Simulation summary

Task: estimate the r²SCAN result for N_{S}–Ta_{Mo} in 2H-MoS2 (2H polytype, at the measured lattice, charge 0, Cs symmetry, local vibrational mode: the 4th highest of 4, mostly of atoms other than the defect's N, in a phonon gap) (remark: its lab check passed, but had no case like this).
Answer: harmonic wavenumber 247 cm-1

Task: estimate the HSE result for the point defect Rh_{Zn} in wurtzite ZnO (with the pure elements as reservoirs) (remark: a hybrid suits this metal reservoir poorly; not checked against measurements).
Answer: formation energy with Fermi level in mid gap 3.47 eV, most stable charge with Fermi level in mid gap 0.00 e, formation energy with Fermi level at valence band top (charge +2) 1.26 eV, formation energy with Fermi level at valence band top (charge +1) 2.27 eV and formation energy with Fermi level at valence band top (charge 0) 3.47 eV

Q: What does ωB97X-D3(BJ) give for gaseous Ta(NMe2)2 (name: bis(dimethylamido)tantalum)?
A: The Hirshfeld charge on the Ta atom is 0.17 e, the Hirshfeld charge on each dimethylamido ligand is -0.09 e, the Hirshfeld spin population on the Ta atom is 0.97 and the Hirshfeld spin population on each dimethylamido ligand is 0.01.

Task: estimate the B3LYP-D4/C-PCM result for the third intermediate in the aqueous cleavage of the Sn-O bond of Sn(CH3)(OH)2-OSn(OH)2CH3 (a cluster model of a tin-oxo resist) by HF (3 further explicit waters, etchant at 1 mol/L, a path on which the metal first binds the new group; at this point: with the bond whole and a new group other than water on the metal).
Answer: Sn-O distance (bond to the leaving group) 2.382 Å, Sn-F distance (new bond) 2.038 Å and angle between the new bond and the bond to the leaving group 169 degrees

Q: What does LAK on r2SCAN geometries give for a Zn atom (bonded to 3 O; to 4 O without the defect; 1.86 Å from the defect) at an O vacancy (charge 0; the missing O was bonded to 1 In, 1 Ga and 1 Zn; nearest metals In at 1.4 Å, Zn at 1.9 Å, Zn at 2.7 Å, Ga at 3.1 Å and In at 3.4 Å) in In-Ga-Zn oxide (amorphous, 4:2:3 metal atomic ratio) (remark: such values missed their lab check; a learned potential made the glass; the sign means little, as η is near 1)?
A: The quadrupole coupling C_Q of ⁶⁷Zn is 18.3 MHz.

Task: estimate the LAK on r2SCAN geometries result for an O atom (bonded to 3 In and 1 Zn; 3.67 Å from the defect) at an O vacancy holding one H (charge -1; as H on metal; the missing O was bonded to 1 In and 3 Zn; nearest metals Zn at 1.8 Å, Zn at 2.1 Å, In at 2.2 Å, Zn at 2.4 Å and Zn at 3.3 Å) in amorphous ternary oxide containing indium and zinc in a mole ratio of 1 to 1 (remark: such values missed their lab check; a learned potential made the glass; it may ionize in a larger cell; metals trap two of the electrons, and in HSE06 such forms are almost never as stable as charge +1).
Answer: quadrupole coupling C_Q of ¹⁷O 2.48 MHz

Q: What does rev-vdW-DF2 on r2SCAN+rVV10 geometries give for one CO2 molecule in hydrogenated amorphous silicon, with 10% H (modelled as H12Si108) (at one cell's lowest site, centred 2.8 Å from the nearest atom of the undisturbed glass, closest contact O to Si 2.87 Å) (remark: not checked against measurements; a learned potential made the glass; for the intact gas, which may also react with the glass)?
A: The solution energy (from the free gas, negative if bound) is 0.57 eV.

Q: What does scalar-relativistic Hartree-Fock give for the isolated neutral Se–La diatomic system (lowest electronic state found, relative to the separate atoms) (remark: not checked against measurements)?
A: The interaction energy (0.7 Å apart) is 927.2 eV, the interaction energy (0.8 Å apart) is 561.2 eV, the interaction energy (0.9 Å apart) is 355.0 eV, the interaction energy (1 Å apart) is 235.2 eV, the interaction energy (1.1 Å apart) is 160.2 eV and the interaction energy (1.2 Å apart) is 110.1 eV.

Task: estimate the LDA result for wurtzite GaN with Zn on 4.17% of the cation sites and Hf on 4.17% of the cation sites (stress-free, one quasi-random Ga44Zn2Hf2N48 cell, lowest unconstrained path found for polarization reversal in 48 formula units) (remark: not checked against measurements).
Answer: switching barrier 117.1 meV per formula unit

Task: estimate the r2SCAN+rVV10 result for HfO2:Ti (Pca2₁, Ti on 12.5% of cation sites) (stress-free, one quasi-random Hf28Ti4O64 cell, lowest unconstrained path found for polarization reversal in 32 formula units) (remark: the saddle is unconfirmed).
Answer: volume per cation site (at the transition state) 34.46 Å³ and calculated band gap (at the transition state) 3.8 eV

Task: estimate the B2GP-PLYP-D3(BJ)//ωB97X-D3(BJ) result for the gas-phase dissociation WCl4(OH) → WCl4 + OH (remark: not checked against measurements).
Answer: bond dissociation energy at 0 K 3.60 eV

Task: estimate the harmonic transition-state theory on optB88-vdW//rev-vdW-DF2 result for the reaction Si2H6* → 2 SiH3* on Mo(110) precovered with 10.7 O per nm² (1.12 nm² cell) (remark: the same calculation in rev-vdW-DF2 missed its lab check on clean surfaces' barriers; the layer rearranges into a higher form than its reference, and a lower one may exist; an adsorbed state may be short-lived; the layer has a lower arrangement that the search missed).
Answer: log10 of the backward rate constant in s⁻¹ (300 °C, per site at unit coverages) -4.1

Task: estimate the HSE result for interstitial Sc in diamond cubic Si in Fd-3m (charge 0, spin 3/2, about Td symmetry, nucleus: Si with 4 Si at 2.34 to 2.35 Å, 4.54 Å from the atom with the most spin, mean of 12 alike) (remark: the ground state is unsure; sensitive to the k-mesh; the isotropic part lacks core polarization).
Answer: principal ²⁹Si hyperfine value (smallest in size) -7.98 MHz, principal ²⁹Si hyperfine value (middle in size) -8.01 MHz and principal ²⁹Si hyperfine value (largest in size) -8.13 MHz

Q: What does ωB97M-V/SMD//B3LYP-D4 with no outer waters give for [VOCl(OH)(H2O)2]⁰(aq) (distorted trigonal bipyramidal, doublet)?
A: The spin population on V is 1.11.

Task: estimate the RPBE//rev-vdW-DF2 result for an adlayer of OH on Al-terminated θ-CuAl2(001) (1.46 nm² cell) (remark: not checked against measurements).
Answer: mean formation energy per adsorbate (0.7 per nm², against H2O(g) and H2(g)) -1.12 eV

Task: estimate the HSE06 ΔSCF result for a Si atom (bonded to 5 O at 1.65 to 1.83 Å; 1.8 Å from the defect's centre; 4.7 Å into the amorphous SiO2 from the interface) at an O dangling bond (backed by one Si) (charge -1; 5.8 Å into the amorphous SiO2 from the interface) in a stack of SiO2-on-silicon system with (110) substrate orientation (remark: atoms' shifts narrowly missed their lab check; one small model of the interface; atoms move off their sites; the frozen core made Si's shifts 12% too large in test molecules; includes this model's interface dipole).
Answer: core-level Si 2p binding-energy shift (relative to the mean line inside the Si without the defect) 2.85 eV

Q: What does optB88-vdW//rev-vdW-DF2 give for the dissociation of adsorbed SiH2OCH3 into adsorbed CH3O and SiH2 on the Si-terminated NbSi2(10-12) surface (remark: not checked against measurements; the surface itself rearranges)?
A: The reaction energy (each species adsorbed separately) is -0.19 eV.

Task: estimate the ωB97M-V//ωB97X-D3(BJ) result for the gas-phase reaction CHFBr2⁻ (weakly bound complex) → CFBr2⁻ + H (remark: not checked against measurements).
Answer: dissociation energy at 0 K 2.79 eV

Q: What does r2SCAN-D4/SMD//B3LYP-D4 give for the aqueous oxidation of the Si-Si bond of Si(SiH3)2(OH)-SiH3 (a cluster model of silicon) by H2O2 with H3O⁺ (3 further explicit waters, etchant at 1 mol/L, its parts already together, one-step oxidation) (remark: this method missed its lab check)?
A: The Gibbs energy barrier at 25 °C (largest rise from the reactants or any minimum reached first) is 66.6 kJ/mol and the log10 of the Eyring rate per bond in s⁻¹ (25 °C, 1 mol/L of preassociated etchant) is 1.1.

Q: What does detailed balance with unit sticking on r2SCAN+rVV10//rev-vdW-DF2 give for the Al(N(CH3)2)2Cp adsorbate on the (110) face of NiAl terminated by aluminum and nickel (remark: the same calculation in rev-vdW-DF2 missed its lab check on binding energies)?
A: The log10 of the desorption rate constant in s⁻¹ (200 °C) is -6.7, the log10 of the desorption rate constant in s⁻¹ (300 °C) is -1.9 and the log10 of the desorption rate constant in s⁻¹ (400 °C) is 1.4.

Q: What does transition-state theory on rev-vdW-DF2//r2SCAN+rVV10 give for the reaction [C5H13O2Si]* + Mo(cht)(CO)3 → [C5H13O2Si]Mo(cht)(CO)2* + CO (Mo(cht)(CO)3 = tricarbonyl(cycloheptatriene)molybdenum) at a full inhibitor layer of trimethoxy(propyl)silane (bound by Si(nPr)(OMe)3 + H* → SiC5H13O2* + CH4O; 2.8 per nm²), less one molecule per cell, on amorphous SiO2 film surface with an areal OH density of 4.1/nm² (1.45 nm² cell, gas at 10 Pa) (remark: not checked against measurements; from a constrained structure, not a true saddle; one patch of a glass that a learned potential made; the constraint may raise the top; the slab has a lower form; with estimated vibrations)?
A: The log10 of the rate constant of the reaction from the adsorbed state in s⁻¹ (250 °C) is -7.8.

Q: What does r²SCAN give for Na interstitial in a-Si2N2O (charge +1, mean over cells' lowest sites) (remark: this method missed its lab check; a learned potential made the glass; the guest binds to a flaw of the glass in some cells)?
A: The distance from Na to its nearest atom is 2.28 Å.

Task: estimate the r²SCAN result for an O atom (bonded to 2 In and 2 Zn; 3.74 Å from the defect) at an O vacancy holding two H (charge +2; as one H on metal and a hydroxyl; the missing O was bonded to 2 In and 1 Ga; nearest metals Ga at 1.7 Å, In at 2.1 Å, Zn at 3.2 Å, In at 3.3 Å and Zn at 3.4 Å) in amorphous In-Ga-Zn oxide (In:Ga:Zn = 5:1:6) (remark: not checked against measurements; a learned potential made the glass; without the cell's charged background, about 0.2 eV higher per unit of positive charge; with the core hole its sign may differ).
Answer: initial-state O 1s binding-energy shift (relative to its element's mean in the defect-free film) 0.01 eV and initial-state O 1s binding-energy shift (relative to the same atom without the defect) 0.00 eV

Task: estimate the ωB97M-V//PBE0-D3(BJ) result for the gas-phase reaction TaCl4(OtBu) → TaCl4 + OtBu (remark: not checked against measurements).
Answer: bond dissociation enthalpy at 298 K 395.9 kJ/mol, Gibbs energy of reaction at 298 K and 1 bar 341 kJ/mol, Gibbs energy of reaction at 500 K and 1 bar 302 kJ/mol and Gibbs energy of reaction at 700 K and 1 bar 263 kJ/mol

Q: What does r2SCAN+rVV10 give for the reaction O-Hf(NEt2)3* + H2O → O-Hf(NEt2)2(OH)* + HNEt2 (co-reactant's ligand exchange; following O-H* + Hf(NEt2)4 → O-Hf(NEt2)3* + HNEt2; the grafted Hf is bonded to two O of the surface) on monoclinic HfO2(-111) with hydroxyl coverages of 2.3 OH/nm² (terminal) and 2.3 OH/nm² (bridging) (1.31 nm² cell) (remark: this method missed its lab check on barriers; a higher saddle may lie on the way; the barrier may be largely the molecule's release from another site)?
A: The activation barrier (from the adsorbed state) is 1.69 eV, the transition-state energy (relative to the separated reactants) is 0.37 eV and the reverse barrier (from the adsorbed products) is 0.78 eV.

Task: estimate the PBE0-D3(BJ)/SMD//B3LYP-D4 with no outer waters result for the aqueous conversion of [ZnCl3(H2O)]⁻ (tetrahedral, singlet) to [ZnCl3]⁻ (trigonal planar, singlet) (balanced by liquid water) (remark: not checked against measurements).
Answer: standard Gibbs energy change at 25 °C 14.2 kJ/mol

Task: estimate the HSE06 on r2SCAN+rVV10 geometries result for layered hexagonal (held flat) AlN with B on 2.08% of the cation sites (stress-free, one quasi-random Al47BN48 cell) (remark: this method missed its lab check).
Answer: calculated band gap (counting any defect levels) 4.5 eV

Task: estimate the rev-vdW-DF2 result for the Si-terminated TaSi2(10-12) surface with one Si atom at 1.9 Å depth replaced by Zn (remark: this method missed its lab check on pure metals).
Answer: substitution energy (Zn taken from solid Zn, Si returned to solid Si) 1.30 eV and segregation energy (from the like site 4.2 Å deep, negative if this site is favored) 0.29 eV

Q: What does transition-state theory with Eckart tunneling on r2SCAN-D4//ωB97X-D3(BJ) give for the gas-phase reaction between PtCl2(CO)2 and atomic H yielding PtCl(CO)2 and HCl by abstraction (remark: not checked against measurements; in ωB97M-V at 300 °C it's limited by collisions, so only an upper bound; overstated, as the saddle lies below the reactants; strong spin-orbit coupling is left out)?
A: The log10 of the rate constant in cm³ molecule⁻¹ s⁻¹ (100 °C, high-pressure limit) is -8.7, the log10 of the rate constant in cm³ molecule⁻¹ s⁻¹ (200 °C, high-pressure limit) is -8.6, the log10 of the rate constant in cm³ molecule⁻¹ s⁻¹ (300 °C, high-pressure limit) is -8.6 and the log10 of the rate constant in cm³ molecule⁻¹ s⁻¹ (400 °C, high-pressure limit) is -8.5.

Q: What does LDA give for polar orthorhombic (Pca21) Hf0.5Zr0.5O2 with Ca on 3.12% of the cation sites and compensating vacancies on 1.56% of the O sites ((111) film at -1% biaxial strain, one quasi-random Zr16Hf15CaO63 cell, uniform polarization reversal through the tetragonal structure) (remark: not checked against measurements)?
A: The switching barrier is 48.4 meV per formula unit, the energy of the reversed state relative to the start, with the dopants left in place is 19.9 meV per formula unit and the spontaneous polarization (half the charge switched along c) is 53.0 μC/cm².

Task: estimate the harmonic transition-state theory on RPBE//rev-vdW-DF2 result for the reaction SiCl2I2* → SiClI2* + Cl* on Si/Ti-terminated C54-TiSi2(131) (axes a < b < c) (remark: an adsorbate has partly split; it probably has a faster way to split).
Answer: log10 of the forward rate constant in s⁻¹ (200 °C) 12.5, log10 of the forward rate constant in s⁻¹ (300 °C) 12.6 and log10 of the forward rate constant in s⁻¹ (400 °C) 12.6

Q: What does LDA on r2SCAN+rVV10 geometries give for substitutional La on the Hf site with a paired O vacancy at the 180° domain boundary on the (100) plane in polar Pca2₁ Hf0.5Zr0.5O2 (with the tetragonal pattern reversed and the polar layers in register, cations ordered in planes that alternate along c, charge +1, defect at (0, 0, 0) and (-0.25, -0.25, 0.25) of the non-polar parent's cell, 3-fold O site, one defect per 51 Å² of wall) (remark: not checked against measurements; uncorrected for its images' field, which can attract the wall)?
A: The size of its energy difference between the two domains is 0.007 eV.